DFT results

[RPBE] rhodium silicide (Pnma, orthorhombic), tungsten substituting for rhodium (W(Rh)) (remark: not checked against measurements): formation energy relative to the most stable W site in the extreme Rh-rich limit, where a native defect has zero formation energy = 2.17 eV, formation energy relative to the most stable W site in the extreme Si-rich limit, where a native defect has zero formation energy = 0.00 eV, relative formation energy of W (most stable site = 0) at chemical potentials midway between the two limits = 0.00 eV
[PBEsol] zirconium trialuminide (I4/mmm, tetragonal), tungsten substituting for zirconium (W(Zr)), tetragonal D0₂₃ phase, Pearson symbol tI16 (remark: not checked against measurements): formation energy relative to the most stable W site in the extreme Al-rich limit, where a native defect has zero formation energy = 0.00 eV, formation energy relative to the most stable W site in the extreme Zr-rich limit, where a native defect has zero formation energy = 1.10 eV, relative formation energy of W (most stable site = 0) at chemical potentials midway between the two limits = 0.00 eV